Simulation summary

an independent-particle absorption spectrum (r2SCAN, shifted to HSE06's gap) gives MoTeSe in P-6m2, no. 187 an electronic contribution to the relative permittivity at the independent-particle level of 15.35, a difference in optical absorption threshold between polarizations of 0.13 eV, an optical absorption coefficient α at 1310 nm of 0.13 per μm, a refractive-index anisotropy at 1310 nm of 0.878, a n(1310 nm) of 4.14 and a theoretical optical absorption edge minus bandgap of 0.54 eV.

r2SCAN+rVV10 with independent particles and HSE06's gap predicts that Tl2PtCl6 (thallous chloroplatinate) in Fm-3m, no. 225 (gap: HSE06, wavelength: 589, thickness: 500) has an electronic contribution to the relative permittivity at the independent-particle level of 4.68.

an independent-particle absorption spectrum (r2SCAN+D4, shifted to HSE06's gap) gives W2O5Cl2 in C2/m an electronic contribution to the relative permittivity at the independent-particle level of 4.73, an Abbe number (νd) of 10.9, a difference in optical absorption threshold between polarizations of 0.23 eV and a theoretical optical absorption edge minus bandgap of 0.14 eV.

r2SCAN+rVV10 with independent particles and HSE06's gap predicts that Cs2ScInBr6 in Fm-3m has an electronic contribution to the relative permittivity at the independent-particle level of 3.74, an Abbe number (νd) of 12.6, a difference in optical absorption threshold between polarizations of 0.00 eV, a photovoltaic efficiency limit for an absorber thickness of 500 nm of 2.5 % and an optical absorption coefficient α at 589 nm of 0.00 per μm.

r2SCAN with independent particles and r2SCAN's gap gives ilmenite cadmium metastannate in R-3, no. 148 an electronic contribution to the relative permittivity at the independent-particle level of 4.33 and a difference in optical absorption threshold between polarizations of 0.16 eV.

r2SCAN with independent particles and HSE06's gap gives vacancy-ordered double perovskite cesium palladium(IV) bromide (gap: HSE06, wavelength: 589, thickness: 500) an electronic contribution to the relative permittivity at the independent-particle level of 4.71.

r2SCAN+rVV10 with independent particles and HSE06's gap gives RbSnI3 (rubidium tin triiodide) in R3c, no. 161 an electronic contribution to the relative permittivity at the independent-particle level of 6.46, a difference in optical absorption threshold between polarizations of 0.07 eV and an optical absorption coefficient α at 589 nm of 12.28 per μm.

r2SCAN with independent particles and G0W0's gap gives CrVO4-type InPO4 in Cmcm an electronic contribution to the relative permittivity at the independent-particle level of 2.76.

an independent-particle absorption spectrum (r2SCAN, shifted to HSE06's gap) gives alpha-germanium(II) selenide in Pnma, no. 62 an electronic contribution to the relative permittivity at the independent-particle level of 14.06, a difference in optical absorption threshold between polarizations of 0.35 eV and a theoretical optical absorption edge minus bandgap of 0.51 eV.

r2SCAN+rVV10 with independent particles and HSE06's gap gives SeBr2Cl2 in P2/c an electronic contribution to the relative permittivity at the independent-particle level of 6.11, an Abbe number (νd) of 5.9, a difference in optical absorption threshold between polarizations of 0.29 eV, a photovoltaic efficiency limit for an absorber thickness of 500 nm of 4.8 % and an optical absorption coefficient α at 589 nm of 0.00 per μm.

r2SCAN+rVV10 with independent particles and HSE06's gap gives ordered In0.5Ga0.5Se0.5S0.5 in P-6m2, no. 187 an electronic contribution to the relative permittivity at the independent-particle level of 6.90, a difference in optical absorption threshold between polarizations of 0.99 eV, a photovoltaic efficiency limit for an absorber thickness of 500 nm of 25.0 % and an optical absorption coefficient α at 589 nm of 2.12 per μm.

r2SCAN+rVV10 with independent particles and HSE06's gap predicts that olivine-type Ca2SiSe4 has an electronic contribution to the relative permittivity at the independent-particle level of 4.86, an Abbe number (νd) of 17.3, a difference in optical absorption threshold between polarizations of 0.11 eV and an optical absorption coefficient α at 589 nm of 0.00 per μm.

r2SCAN with independent particles and HSE06's gap gives hexagonal barium metatitanate an electronic contribution to the relative permittivity at the independent-particle level of 4.94, an Abbe number (νd) of 19.5, a difference in optical absorption threshold between polarizations of 0.11 eV, a photovoltaic efficiency limit for an absorber thickness of 500 nm of 0.8 % and an optical absorption coefficient α at 589 nm of 0.00 per μm. Measurements on BaTiO3 (P4mm) find an electronic permittivity of 5.76 (square of refractive index).

r2SCAN with independent particles and HSE06's gap gives YAgS2 in I41md an electronic contribution to the relative permittivity at the independent-particle level of 6.49, a difference in optical absorption threshold between polarizations of 0.31 eV, a photovoltaic efficiency limit for an absorber thickness of 500 nm of 1.3 % and an optical absorption coefficient α at 589 nm of 0.00 per μm.

r2SCAN+rVV10 with independent particles and HSE06's gap predicts that tetragonal BaO2 in I4/mmm has an electronic contribution to the relative permittivity at the independent-particle level of 3.32, an Abbe number (νd) of 51.0, a difference in optical absorption threshold between polarizations of 0.07 eV and an optical absorption coefficient α at 589 nm of 0.00 per μm.

an independent-particle absorption spectrum (r2SCAN+D4, shifted to HSE06's gap) predicts that NbOBr2 (niobium oxydibromide) in C2, no. 5 has an electronic contribution to the relative permittivity at the independent-particle level of 5.49 and a theoretical optical absorption edge minus bandgap of 0.31 eV.